According to DFT (PBEsol), orthorhombic AlVS₄ [Cmmm, #65] has a lattice parameter a of 7.837 angstrom, a unit cell dimension b of 8.132 angstrom, a length of lattice vector c of 3.356 angstrom, a ρ of 3.201 g/cc and an average nearest-neighbour interatomic distance of 2.309 angstrom. At the DFT (r2SCAN) level, a two-dimensional structure of NbSSe (strained +2% along both in-plane axes) (remark: doubtful) shows a WF of 6.02 eV. According to DFT (PBEsol), tetragonal ordered TiGaSn₀.₅Ge₀.₅ [P4mm, #99] ([110] axis strained uniaxially by +1%) has a mean transverse strain ε_trans of -0.168 %. According to vdW-DF-cx, trigonal VZr₂S₃Se₃ [P3m1, #156] has a magnetization M of 0.12 μB per atom. At the PET-OMat-S (machine-learned potential) level, HfZrNi2Al2 [Amm2] (remark: without LO-TO splitting) shows a highest optical phonon frequency at Γ of 355 cm⁻¹. According to DFT-LDA, trigonal Zn₃S₂Se [P31m, #157] has a calculated smallest direct gap of 1.590 eV. At the DFT (PBEsol) level, tetragonal Ba₂F₂ClI [P4mm, #99] ([110] axis strained uniaxially by +0.5%) (remark: without LO-TO splitting) shows a highest optical phonon frequency at Γ of 274 cm⁻¹. According to DFT (PBE), tetragonal VZrC₂ [P4/mmm, #123] (in the HfZrC₂ lattice) has a density of states within about 0.2 eV of the Fermi energy of 0.595 states/eV per atom, an average v_F of 3.391 10⁵ m/s, a spin polarization around the Fermi energy of 14.76 %, a G_VRH of 114.0 GPa, a Hill Young's modulus E_H of 262.9 GPa and an elastic stiffness c11 of 302.6 GPa. At the DFT (PBEsol) level, L12-ordered Fe₃Pt (-2.4% biaxial strain parallel to (001)) shows a density of states within about 0.2 eV of the Fermi energy of 1.147 states/eV per atom, an average v_F of 3.080 10⁵ m/s, a spin polarization around the Fermi energy of -41.89 %, a maximum local spin moment of 2.593 μB, a ΔE vs. the undeformed cell of 6.845 meV atom⁻¹ and a half-trace of the in-plane stress tensor (compression negative) of -4.124 GPa. Measurements on unstrained Fe3Pt (ordered fcc, Pm-3m) find an ordered moment of 2.7 μB (for Fe). At the DFT (r2SCAN) level, orthorhombic Si₃GeSn₂ [Imm2, #44] (+2% biaxial strain parallel to (001)) shows a mean atomic volume of 25.5 Å^3/atom. At the DFT (PBE) level, rhombohedral CdHfAs₂ [R3m, #160] (P = 1 GPa) shows a calculated smallest direct gap of 1.457 eV. At the HSE06@PBE level, orthorhombic W₂MoO₉ [Cmmm, #65] shows a calculated smallest direct gap of 2.118 eV. At the DFT (PBEsol) level, rhombohedral ordered GaP₀.₂As₀.₈ [R3m, #160] (+1% biaxial strain parallel to (0001)) shows a calculated smallest direct gap of 0.495 eV. Measurements on GaP0.2As0.8 (alloy, F-43m) find a band gap of 1.67 eV (polycrystal, 1e+17 carriers per cm³, 300 K, direct, electroreflectance). According to HSE06@PBE, trigonal ordered ZnS₀.₅Se₀.₅ [P3m1, #156] ([11-20] axis strained uniaxially by -0.75%) has a calculated energy gap of 2.37 eV. At the rev-vdW-DF2 level, Ge4SSe3 [Pm] (-1.6% biaxial strain in the (001) plane) shows a lattice parameter a of 4.319 angstrom, a unit cell dimension b of 3.777 angstrom, a length of lattice vector c of 10.97 angstrom, a ρ of 5.194 g/cc, an average nearest-neighbour interatomic distance of 2.533 angstrom and a shortest Ge nearest-neighbour distance of 2.440 angstrom. According to DFT (PBEsol), alpha-Bi (remark: doubtful: the k-mesh, or the interpolation on it, may be too coarse) has a density of states within about 0.4 eV of the Fermi energy of 0.214 states/eV per atom.